At the r2SCAN level, O4 Sc1 V1 [#13] shows an electron effective mass m* of 3.38 m₀.
According to optB86b-vdW, Pb2HfTiO6 [Imm2] has an electron effective mass m* of 0.39 m₀.
According to PBEsol, Br4 Hg1 Pb1 Tl2 [#12] has an electron effective mass m* of 0.30 m₀.
According to r²SCAN+rVV10, Ag1 Ba2 F1 O2 [#166] has an electron effective mass m* of 1.02 m₀.
According to r2SCAN, Ca4 Mg1 S1 Te4 [#71] (remark: doubtful) has an electron effective mass m* of 0.41 m₀.
At the r2SCAN level, Al1 Be2 Cu1 S4 [#121] shows an electron effective mass m* of 0.43 m₀.
At the TASK level, Ag2 Be1 Pb1 S4 [#82] shows an electron effective mass m* of 0.37 m₀.
According to mTASK, Al1 Hf1 Li1 Pd1 [#216] has an electron effective mass m* of 0.99 m₀.